When Ti2WRh9 in P4/mmm is calculated with r2SCAN, the CIE L* is 85, the colour parameter a* is 2, the b* is -5 and the C* (CIELAB color) is 5.
When TaWMo in P3m1 is calculated with r2SCAN, the CIE L* is 80, the colour parameter a* is 2, the b* is 0.00 and the C* (CIELAB color) is 2.
When Ca3Pd5Zn2 in P4/mbm is calculated with r2SCAN, the CIE L* is 82, the colour parameter a* is -2, the b* is 3 and the C* (CIELAB color) is 3.
We ran r2SCAN on SrPt2AlSi in I-4m2 and found that its CIE L* is 85, its colour parameter a* is 3, its b* is 6 and its C* (CIELAB color) is 7.
When NiZn2 in Cmcm is calculated with r2SCAN, the CIE L* is 80, the colour parameter a* is 2, the b* is 8 and the C* (CIELAB color) is 9.
We ran r2SCAN on EuIr2 in Fd-3m and found that its CIE L* is 87, its colour parameter a* is -2, its b* is 5 and its C* (CIELAB color) is 6.
When La5Y3Se8 in R-3m is calculated with r2SCAN+rVV10, the CIE L* is 66, the colour parameter a* is 3, the b* is 29 and the C* (CIELAB color) is 29.
When DyReB4 in Pbam is calculated with r2SCAN, the CIE L* is 72, the colour parameter a* is -1, the b* is 2 and the C* (CIELAB color) is 2.
When Ca2CuIrN2 in Pmmm is calculated with r2SCAN, the CIE L* is 69, the colour parameter a* is 4, the b* is 5 and the C* (CIELAB color) is 7.
We ran r2SCAN on NiPt3 in Imm2 and found that its CIE L* is 86, its colour parameter a* is 1, its b* is 4 and its C* (CIELAB color) is 4.
When SrLa2GaN in P4/mmm is calculated with r2SCAN+rVV10, the CIE L* is 75, the colour parameter a* is 1, the b* is 4 and the C* (CIELAB color) is 4.
We ran r2SCAN on Ni4Rh3 in I4/mmm and found that its CIE L* is 87, its colour parameter a* is 3, its b* is -1 and its C* (CIELAB color) is 3.
We ran r2SCAN on ScRh4CuIn2 in P4/mmm and found that its CIE L* is 79, its colour parameter a* is -1, its b* is 5 and its C* (CIELAB color) is 5.
We ran r2SCAN on LaTiPt2Zn in I-4m2 and found that its CIE L* is 76, its colour parameter a* is 3, its b* is 6 and its C* (CIELAB color) is 7.
We ran r2SCAN on Sc5Au2Ga2 in Cmce and found that its CIE L* is 76, its colour parameter a* is 3, its b* is 5 and its C* (CIELAB color) is 6.
We ran r2SCAN on Nb8In in I4/mmm and found that its CIE L* is 82, its colour parameter a* is 1, its b* is 7 and its C* (CIELAB color) is 7.